Simulation summary

## TaPd5 (F-43m), on the lattice of HfPd5
GGA-PBE results
mean nearest-neighbour distance: 2.746 angstrom
average of the 16 shortest interatomic distances from the Ta site: 3.080 angstrom

## α-quartz-type iron phosphate (P3$_1$21, #152), -1.5% biaxial strain in the (11-20) plane, other dimensions held
GGA-PBEsol results
remark: not the ground state
mean nearest-neighbour distance: 1.594 angstrom
shortest bond length from P to its first coordination sphere: 1.541 angstrom
distance from phosphorus to the furthest atom in its first coordination sphere: 1.545 angstrom

## Ti2VS2Se4 (P3m1), +1.5% uniaxial strain along [1-100], other dimensions held
PBE+D3(BJ) results
mean nearest-neighbour distance: 2.464 angstrom
shortest bond length from Ti to its first coordination sphere: 2.399 angstrom
distance from titanium to the furthest atom in its first coordination sphere: 2.558 angstrom

## ordered SnS$_{0.2}$SeTe$_{0.8}$ (P3m1, #156), on the lattice of Pt5SSe5Te4
PBE+D3(BJ) results
mean nearest-neighbour distance: 2.696 angstrom
average of the 6 shortest interatomic distances from the Sn site: 2.718 angstrom

## HfPtS$_4$ (C2/m, #12), on the lattice of TiPtS4
PBE+D3(BJ) results
mean nearest-neighbour distance: 2.424 angstrom
average of the 6 shortest interatomic distances from the Hf site: 2.502 angstrom

## CoNi$_2$Cu$_2$ (R-3m, #166), -1.5% biaxial strain in the (0001) plane, other dimensions held
GGA-PBEsol results
mean nearest-neighbour distance: 2.428 angstrom
shortest bond length from Cu to its first coordination sphere: 2.434 angstrom
distance from copper to the furthest atom in its first coordination sphere: 2.515 angstrom

## Zr$_2$TiPdSi$_4$ (Pm, #6), +4.5% uniaxial strain along [001], other dimensions held
r²SCAN results
mean nearest-neighbour distance: 2.583 angstrom
shortest bond length from Si to its first coordination sphere: 2.493 angstrom
distance from silicon to the furthest atom in its first coordination sphere: 3.482 angstrom

## GeIn$_3$SbSe$_7$ (P3m1, #156), on the lattice of GeBi3SbSe7
rVV10 results
mean nearest-neighbour distance: 2.830 angstrom
average of the 6 shortest interatomic distances from the In site: 2.907 angstrom